formula & symmetry & case & method & remark & result \\
\hline
SiH$_{2}$Br$_{2}$* → SiHBr$_{2}$* + H* on Mo(110) & - & - & optB88-vdW//rev-vdW-DF2 & not checked against measurements & ΔE$_{rxn}$ (species adsorbed separately) -0.04 eV \\
neutral Kr atom interacting with a neutral Pd atom in vacuum & - & lowest state found, positive when the dipole vector (− to +) points toward Pd & scalar-relativistic r2SCAN & - & electric dipole moment μ(r = 2.2 Å) -0.05 D; electric dipole moment μ(r = 2.4 Å) -0.29 D \\
the gas-phase ion-pair formation e⁻ + Rh(O)H2 → Rh(O)H⁺ + H⁻ + e⁻ & - & - & r2SCAN-D4//ωB97X-D3(BJ) & not checked against measurements & thermochemical threshold at 0 K 10.93 eV \\
gas-phase oxidative addition Rh(C2H4)Cp + Si2H6 → Rh(C2H4)(SiH3)2Cp & - & - & ωB97X-D3(BJ) & - & distance between the formerly bonded Si atoms in the product 2.91 Å; Mayer index of the scissile Si–Si bond after cleavage, in the product 0.18; d(Rh–Si) of the new bond in the product 2.31 Å; Rh–Si Mayer bond order in the product (new bond) 0.81; Hirshfeld charge of the rhodium atom in the product 0.27 e \\
alpha-Al$_{2}$O$_{3}$ & - & ruthenium interstitial, charge -2, atom: O with 4 Al at 1.80 to 2.33 Å, 1 Ru at 2.03 Å and 2 O at 2.20 to 2.28 Å, part of the defect & PBEsol ΔSCF on r2SCAN geometries & such values missed their lab check & binding-energy shift of the O 1s photoemission peak from its position in the defect-free material -2.27 eV \\
adsorbate-free Ru(0001) & - & Hf atom (bonded to 4 O, and to Ru of the surface) of intact adsorbed Hf(OMe)4, 0.99 nm⁻² coverage & RPBE ΔSCF on r2SCAN+rVV10 geometries & its lab check passed, but had no case like this; its calibration, in a metal, may not carry over; less sure for a transition metal in a compound & Hf 4f7/2 BE (vs. E$_{F}$, one-point calibration to experiment) 15.12 eV \\
hafnon (HfO$_{4}$Si) & - & arsenic-on-hafnium substitution & hybrid DFT (HSE06) & this method missed its lab check & maximum stable charge state, q$_{max}$ 1 e; lowest stable charge state q -3 e \\
amorphous InGaZnO4 (cooled at 3 K/ps) & - & O atom (bonded to 1 Ga and 2 Zn; 3.94 Å from the defect) at interstitial H (charge -1; as a hydroxyl; nearest metals Zn at 2.5 Å, Ga at 2.7 Å, Ga at 2.8 Å, Zn at 2.8 Å and In at 2.9 Å) & LAK on r2SCAN geometries & such values missed their lab check; a learned potential made the glass; metals trap two of the electrons, and in HSE06 such forms are almost never as stable as charge +1 & ¹⁷O NMR quadrupolar coupling parameter C_Q 4.83 MHz \\
non-crystalline Al$_{2}$O$_{3}$ on (001)-oriented SnO & - & Al atom (bonded to 4 O at 1.74 to 1.81 Å; 5.7 Å into the amorphous Al2O3 from the interface) in a stack & HSE06 on HSE06+D3(BJ) geometries & one small model of the interface & IAO partial charge on Al in the ground state 1.36 e \\
oxidative attack of aqueous HO$_{2}$⁻ on the Ge–Si bond of the Ge(SiH$_{3}$)$_{2}$(OH)–SiH$_{3}$ cluster model of SiGe & - & with 3 extra water molecules treated explicitly, 1 mol L⁻¹ etchant, oxidation via a multistep mechanism & r2SCAN-D4/SMD//B3LYP-D4 & this method missed its lab check & free energy of the pre-reaction complex with respect to the isolated reactants at 25 °C 0.5 kJ/mol; activation free energy from the separated reactants to the first transition state (Si–O bond formation) at 25 °C 21.3 kJ/mol; relative Gibbs free energy of Int1 (bond unbroken, 25 °C, separated reactants = 0) 0.6 kJ/mol; Gibbs energy at 25 °C of the second transition state, where the germanium–silicon bond breaks, referenced to infinitely separated reactants 11.2 kJ/mol; free-energy change at 25 °C from the separated reactants to the second intermediate (in which the bond is broken and the site left vacant) -2.4 kJ/mol; Gibbs energy of the third transition state relative to the separated reactants (Ge-O forms and O-O breaks, 25 °C) 3.4 kJ/mol \\
TiN(001)/a-Al$_{2}$O$_{3}$/TiN(001) (+5.2 O/nm²) & - & added O atom (bonded to 4 Ti at 1.90 to 1.91 Å; 3.2 Å into the electrode from the electrode's outer plane) at interstitial O (3.2 Å into the electrode from the electrode's outer plane) in a stack & LAK ΔSCF on r2SCAN geometries & atoms' shifts narrowly missed their lab check; one small model of the interface; the stack has a lower, rebuilt form; the shift's zero is unsure by a few tenths of an eV; includes this model's interface dipole & E$_{B}$(O 1s) − ⟨E$_{B}$⟩(O 1s in defect-free amorphous Al$_{2}$O$_{3}$, 3–5.5 Å from the metal) -0.52 eV \\
first transition state in the aqueous cleavage of the Ti-N bond of Ti(NH2)3-NHTi(NH2)3 (a cluster model of a nitrogen-rich nitride of Ti) by H2O2 (keeping its O-O bond) & - & 3 further explicit waters, etchant at 1 mol/L, a path on which the metal first binds the new group; at this point: Ti-O forms and H transfer & B3LYP-D4/C-PCM & - & Ti–N(leaving group) distance 2.166 Å; abs(ν$_{imag}$) 883 cm-1; bond-forming Ti–O distance 2.652 Å; angle between the forming bond and the leaving-group bond 87 degrees \\
ScAl7N8 & Cm & interstitial B, an ordered alloy & G0W0@r2SCAN + r2SCAN relaxation energies & a lower state may be missing; an unsure finite-size correction; the host's gap may be too narrow; not converged with the cell's size; not checked against measurements & (3+/2+) defect level above the top of the valence band 2.82 eV \\
the gas-phase reaction Si(CH3)3(NHSi(CH3)3) + Si(OH)(CH3)(OSiH3)2 → Si(CH3)(OSiH3)2(OSi(CH3)3) + Si(CH3)3(NH2) & - & second reactant: a molecular model of a silanol beside a methyl; surface modeled: a low-k organosilicate & ωB97M-V//ωB97X-D3(BJ) & not checked against measurements & enthalpy change from reactants to products at 298 K -61.2 kJ/mol; molar Gibbs energy change on reaction at 100 °C and a pressure of 1 bar -57.0 kJ/mol; molar Gibbs energy change on reaction at 200 °C and a pressure of 1 bar -55.9 kJ/mol; molar Gibbs energy change on reaction at 300 °C and a pressure of 1 bar -54.8 kJ/mol; molar Gibbs energy change on reaction at 400 °C and a pressure of 1 bar -53.7 kJ/mol \\
the gas-phase insertion TiF4 + SiH2 → Ti(SiH2F)F3 & - & - & ωB97X-D3(BJ) & - & Hirshfeld charge of the titanium atom in the product 0.66 e; Hirshfeld charge of the silicon atom in the product 0.31 e \\
gaseous (SiCl3)2O & - & name: hexachlorodisiloxane & r2SCAN-D4//ωB97X-D3(BJ) & not checked against measurements & anion vertical electron detachment energy (VEDE) 3.11 eV \\
TiBr$_{4}$ + SiH$_{3}$N(CH$_{3}$)$_{2}$ → Ti(N(CH$_{3}$)$_{2}$)Br$_{3}$ + SiH$_{3}$Br (ligand exchange, gas phase) & - & - & PW6B95-D3(BJ)//ωB97X-D3(BJ) & not checked against measurements & activation enthalpy ΔH‡ at 298 K for the singlet pathway from isolated reactants 34.0 kJ/mol \\
gaseous Fe(dmae)3 & - & dmae: 2-dimethylaminoethoxo & ωB97M(2)//PBE0-D3(BJ) & - & energy of the quartet relative to the sextet 16.8 kJ/mol \\
gaseous GaMe2(NiPr2)⁻ & - & doublet, anion of: (diisopropylamido)dimethylgallium & ωB97X-D3(BJ) & the ion is at best metastable & r(Ga-C) (center to ligand) 2.034 Å; Ga–N interatomic distance 1.943 Å; angle C-Ga-C 110 degrees; smallest C–Ga–N bond angle 106 degrees; maximum C–Ga–N valence angle 111 degrees \\
[Co(C$_{4}$H$_{5}$O$_{6}$)(H$_{2}$O)$_{4}$]⁺ dissolved in water & - & octahedral, quartet, ligand bound by 1 alcohol OH and 1 carboxyl O, protonated at alcohol O, carboxyl O and coordinated alcohol O; ligand, in any protonation state: L-tartrate & B3LYP-D4/C-PCM with 12 explicit outer waters & - & average Co–O(carboxyl) bond length 2.114 Å; mean bond length from Co to the ligand's alcohol OH 2.117 Å; average cobalt–water bond length 2.126 Å; count of donated hydrogen bonds to outer-sphere water 8; number of H-bonds accepted by the solute from the outer waters 4 \\
surface step Rh(CH$_{2}$CHCH$_{2}$)(CO)$_{2}$* + O* → Rh(CH$_{2}$CHCH)(CO)$_{2}$* + OH* on the (211) face of rhodium & - & - & optB88-vdW//rev-vdW-DF2 & this method puts whole depositions too far uphill & ΔE$_{rxn}$ (species adsorbed separately) -0.23 eV \\
an isolated pair of neutral Li and Rh atoms & - & lowest electronic state found, head-on collision, by centre-of-mass energy & scalar-relativistic r2SCAN & not checked against measurements & internuclear separation at closest approach for E = 1 eV 1.536 Å; internuclear separation at closest approach for E = 3 eV 1.382 Å; internuclear separation at closest approach for E = 10 eV 1.143 Å; internuclear separation at closest approach for E = 30 eV 0.933 Å; internuclear separation at closest approach for E = 100 eV 0.697 Å; internuclear separation at closest approach for E = 300 eV 0.4975 Å \\
gaseous Ge(SiMe3)Cl3 & - & name: trichloro(trimethylsilyl)germane & ωB97M-V//ωB97X-D3(BJ) & - & Cl 3p weight in the hole orbital created by vertical ionization 45 %; Si 3p weight in the hole orbital created by vertical ionization 19 %; Ge 4p weight in the hole orbital created by vertical ionization 11 %; C 2p weight in the hole orbital created by vertical ionization 9 %; Ge 4s weight in the hole orbital created by vertical ionization 6 %; H 1s weight in the hole orbital created by vertical ionization 5 % \\
CHF3 adsorbed on a free sheet of graphene & - & coverage 0.77 per nm², intact & r2SCAN+rVV10 & - & surface distortion energy 0.00 eV; E(adsorbate in adsorbed geometry) − E(relaxed free adsorbate) 0.00 eV; adsorbate-slab interaction energy, excluding deformation energies -0.22 eV; non-local van der Waals contribution to the adsorption energy -0.13 eV; ZPE change on adsorption 0.01 eV; top harmonic vibrational wavenumber of the adsorbate 3098 cm-1 \\
zinc-blende GeSi & - & rhenium-on-silicon substitution, chemically ordered alloy, total spin moment of 2 μ_B in the +1 charge state and 1 μ_B in the 0 charge state & DD-r2SCAN + one-dimensional multiphonon theory with HSE06 coupling & other routes probably dominate; depends on where the coupling is taken; such values missed their lab check badly, and real capture can be far faster & hole trapping cross-section at 300 K, direct multiphonon mechanism, trap charge 0 before capture 5.3e-20 cm² \\
single Cu adatom at a close-packed step on Cu(100) with 50% Sn in the edge row, at every other site & - & - & r2SCAN+rVV10 & the adatom is metastable, as it's lower once it enters or rearranges the surface; the added element's arrangement is assumed & nearest-neighbour distance to Cu at the foot of the step 2.38 Å; Bader partial charge at the base of the step 0.02 e; absolute value of the Hirshfeld magnetic moment at the step's foot 0.00 Bohr magnetons \\
non-crystalline In–Ga–Zn oxide with [In]:[Ga]:[Zn] = 1:4:1 & - & In atom (bonded to 5 O; 2.85 Å from the defect) at interstitial H (charge -1; as H on metal; nearest metals Ga at 1.6 Å, Zn at 2.5 Å, Ga at 2.7 Å, In at 2.9 Å and In at 3.3 Å) & DFT (r2SCAN) & not checked against measurements; a learned potential made the glass; usually not the lowest form at this charge; without the cell's charged background, about 0.2 eV higher per unit of positive charge; with the core hole its sign may differ & initial-state chemical shift of the In 1s binding energy from its mean in the defect-free film 0.23 eV; initial-state In 1s core-level binding energy shift relative to the same atom in the defect-free structure -0.01 eV \\
a Si dangling bond (backed by two N and one O) near the interface of SiO2 on Si3N4 & - & 0.7 Å into the amorphous Si3N4 from interface 2 & TASK & one site in one model; shallow levels aren't counted; its depth differs with its charge & preferred charge state for a Fermi level at the valence band top of amorphous Si$_{3}$N$_{4}$ 1 e; stable charge state at the CBM of amorphous Si$_{3}$N$_{4}$ -1 e \\
the gas-phase addition MoO2(acac)2 + H2 → Mo(acac)2(OH)2 & - & acac: acetylacetonate & transition-state theory with Eckart tunneling on ωB97M-V//ωB97X-D3(BJ) & not checked against measurements; needs a change of spin, so may be far slower; may be far slower at low pressure; a path in another spin may be far faster & decadic logarithm of the infinite-pressure rate coefficient in cm³ s⁻¹ molecule⁻¹ for the singlet route at 100 °C -37.0; decadic logarithm of the infinite-pressure rate coefficient in cm³ s⁻¹ molecule⁻¹ for the singlet route at 200 °C -32.6; decadic logarithm of the infinite-pressure rate coefficient in cm³ s⁻¹ molecule⁻¹ for the singlet route at 300 °C -29.3; decadic logarithm of the infinite-pressure rate coefficient in cm³ s⁻¹ molecule⁻¹ for the singlet route at 400 °C -26.9 \\
the second intermediate in the aqueous cleavage of the Si-N bond of Si(NH2)2F-NHSiH3 (a cluster model of silicon nitride) by acid hydrolysis with H3O⁺ & - & 3 further explicit waters, etchant at 1 mol/L, associative path; at this point: adduct & ωB97M-V/SMD//B3LYP-D4 & - & Wiberg bond index of the Si–N bond to the leaving group 0.77; central Si atomic charge (IAO) 1.82 e; IAO charge on the leaving N -1.19 e; Wiberg bond order (WBO) of the new silicon–oxygen bond 0.67 \\
a 2-atom Co cluster on bare TiN(111), ending in Ti & - & lowest form found, unreacted with the surface & DFT (PBEsol) & the same calculation in r2SCAN+rVV10 missed its lab check; includes a change of the slab's own moment; the program warned about an electronic state; the slab's magnetism may be an artefact; its magnetic state differs between methods & binding energy per atom relative to isolated adatoms (positive = bound) 0.06 eV; E$_{detach}$ (one atom to an isolated adatom) 0.13 eV \\
Si(111)-Cl surface & - & reaction H2(g) + Cl* → H* + HCl(g) (exchange with a surface group; the two bonds swap partners) at a surface Si atom, surface supercell of 1.15 nm² & r2SCAN+rVV10 & - & difference in zero-point energy between the transition state and the adsorbed state 0.04 eV; difference in zero-point energy between the transition state and the separated reactants 0.07 eV; ZPE(adsorbed state before reaction) − ZPE(separated reactants) 0.03 eV; ΔE$_{ZPE}$ of the overall reaction, from separated reactants to separated products 0.08 eV \\